First-principles data

* Ba2Cu2ThTe5 [C2/m]: r2SCAN+rVV10 mean Bader basin volume (Ba) 28.1 Å³, mean Bader basin volume (Cu) 16.3 Å³, mean Bader basin volume (Th) 23.4 Å³, mean Bader basin volume (Te) 40.6 Å³
* SrTiSi3O9 [P-6c2]: r2SCAN shifted to the HSE06 gap refractive index at long wavelengths 1.72, electronic permittivity 2.96, refractive index at 589 nm 1.75, birefringence at long wavelengths 0.023, birefringence at 589 nm 0.028, Abbe number 38
* Sn3PoS8 [R-3m]: r2SCAN + spin-orbit coupling valence spin splitting 0.00 meV, valence spin splitting coefficient α 0.00 eV Å, conduction spin splitting 0.00 meV, conduction spin splitting coefficient α 0.00 eV Å
* CaMg2BiAs [P3m1]: hybrid DFT (HSE06) calculated band gap 1.20 eV
* Zn5HfY4 [P4/mmm]: DFT (r2SCAN) resistivity times mean free path along worst axis 30.7 ×10⁻¹⁶ Ω m²
* BiAu2Na4As [Amm2]: r2SCAN shifted to the HSE06 gap + spin-orbit coupling refractive index at 589 nm (along a) 2.70, refractive index at 589 nm (along b) 3.21, refractive index at 589 nm (along c) 4.59
* SnPd2U2 [P4/mbm]: DFT (r2SCAN) shear modulus 32.5 GPa, Young's modulus 87.5 GPa, Poisson ratio 0.35, density 11.8 g/cm³, hydrostatic bulk modulus 96.1 GPa, universal anisotropy index 0.51
* Ga2ZnAg8 [C2/m]: DFT (r2SCAN) bulk modulus 100 GPa
* Mo2WTe2Se4 [P3m1]: hybrid DFT (HSE06) calculated band gap 0.86 eV
* IrCoCuS4 [Imma]: DFT (r2SCAN) shear modulus 43.6 GPa, Young's modulus 117 GPa, Poisson ratio 0.34, density 6.54 g/cm³, hydrostatic bulk modulus 124 GPa, universal anisotropy index 0.18
* AuNiLa2C [P4/mmm]: DFT (r2SCAN) mean Bader basin volume (La) 21.9 Å³, mean Bader basin volume (Ni) 17.2 Å³, mean Bader basin volume (Au) 31.0 Å³, mean Bader basin volume (C) 13.7 Å³
* Zn2PdMgLa [Imm2]: DFT (r2SCAN) states at the Fermi level 0.60 per eV per atom
* GaPtHo [Pnma]: DFT (r2SCAN) mean Bader basin volume (Ho) 15.5 Å³, mean Bader basin volume (Pt) 26.1 Å³, mean Bader basin volume (Ga) 15.6 Å³
* ZnRhW [P4/nmm]: DFT (r2SCAN) reflectance (450 nm) 58 %, reflectance (550 nm) 64 %, reflectance (633 nm) 64 %, reflectance (650 nm) 64 %
* PuPaP2 [R-3m]: DFT (r2SCAN) sizes of spin moments (with spin-orbit coupling, Pa) 0.07 μB, sizes of spin moments (with spin-orbit coupling, Pu) 4.48 μB, net spin moment (with spin-orbit coupling) 4.80 μB per formula unit
* W2CoLa2Sr2O12 [R-3m]: r2SCAN+U electrons per atom (filled shells, La 5d) 1.1, band centre from the valence band top (filled shells, La 5d) -3.90 eV, electrons per atom (filled shells, La 4f) 0.2, band centre from the valence band top (filled shells, La 4f) -2.77 eV, electrons per atom (filled shells, Co 3d) 7.1, band centre from the valence band top (filled shells, Co 3d) -2.60 eV
* Co6MnHf5 [Immm]: DFT (r2SCAN) net magnetic moment 0.76 μB per atom
* steedeite (Mn2NaH2Si3BO11): r2SCAN+U electron mass (at 5° from a) 0.46 m_e, electron mass (at 9° from b) 0.48 m_e, electron mass (at 4° from the normal to the ab plane) 0.50 m_e
* PtRh3Sr2As4 [P-4m2]: DFT (r2SCAN) plasma frequency 4.09 eV, rms Fermi velocity 4.57 ×10⁵ m/s, resistivity times mean free path 14.3 ×10⁻¹⁶ Ω m², lowest plasma frequency 2.52 eV, highest plasma frequency 4.68 eV, resistivity times mean free path along best axis 10.7 ×10⁻¹⁶ Ω m²
* MgPd2Sn [Fm-3m]: DFT (r2SCAN) formation energy -0.67 eV per atom
* ZrCuCsTe2S [Cmcm]: r2SCAN+rVV10 energy above hull 28 meV/atom, cohesive energy 4.29 eV/atom, density 5.59 g/cm³, formation energy with spin-orbit coupling -1.128 eV/atom
* Sn6Nb6La [Immm], 119Sn Mössbauer spectrum: DFT (r2SCAN) mean isomer shift against CaSnO3 or SnO2 1.81 mm/s
* B2TeO5 [C2/c]: r2SCAN+rVV10 gap slope with pressure -151 meV/GPa, calculated gap slope with log volume 2.61 eV, calculated least direct gap slope with log volume 2.95 eV, hydrostatic bulk modulus 17.4 GPa
* BaB2C2 [I4/mcm]: r2SCAN shifted to the HSE06 gap refractive index at long wavelengths 3.27, electronic permittivity 10.7, refractive index at 589 nm 1.98, birefringence at long wavelengths 0.899, birefringence at 589 nm 0.462, onset of direct absorption at 1 per μm 1.44 eV
* Ga5Cu12Dy2 [R-3m]: DFT (r2SCAN) electrons per atom (filled shells, Dy 5d) 2.3, band centre from the Fermi level (filled shells, Dy 5d) -2.45 eV, electrons per atom (filled shells, Cu 3d) 9.7, band centre from the Fermi level (filled shells, Cu 3d) -3.21 eV, electrons per atom (filled shells, Ga 4s) 1.1, band centre from the Fermi level (filled shells, Ga 4s) -7.23 eV
* CuRhBa2 [R3m]: r2SCAN+rVV10 permittivity at 633 nm (ε1) 3.0, permittivity at 633 nm (ε2) 12
* RbTl2I3 [I4/mmm]: r2SCAN+rVV10 energy above hull 20 meV/atom, cohesive energy 2.68 eV/atom, density 5.49 g/cm³, formation energy with spin-orbit coupling -0.971 eV/atom
* CoZr2 [C2/m]: DFT (r2SCAN) plasma frequency 3.36 eV, rms Fermi velocity 3.16 ×10⁵ m/s, resistivity times mean free path 14.4 ×10⁻¹⁶ Ω m², lowest plasma frequency 2.57 eV, highest plasma frequency 4.40 eV, resistivity times mean free path along best axis 8.82 ×10⁻¹⁶ Ω m²
* Cr3V4 [R-3m]: DFT (r2SCAN) electrons per atom (filled shells, V 3d) 4.0, band centre from the Fermi level (filled shells, V 3d) -1.43 eV, electrons per atom (filled shells, Cr 3d) 5.2, band centre from the Fermi level (filled shells, Cr 3d) -1.68 eV
* La3FeGaS7 [P63]: r2SCAN shifted to the HSE06 gap refractive index at long wavelengths 2.37, electronic permittivity 5.61, refractive index at 589 nm 2.46, birefringence at long wavelengths 0.017, birefringence at 589 nm 0.021, Abbe number 20
* CoHoB5O10 [P2_1/c]: r2SCAN+U site moments without 4f moments (Co) 2.62 μB
* C11H11N3O [P21]: r2SCAN+rVV10 electrons per atom (filled shells, N 2p) 3.4, band centre from the valence band top (filled shells, N 2p) -5.51 eV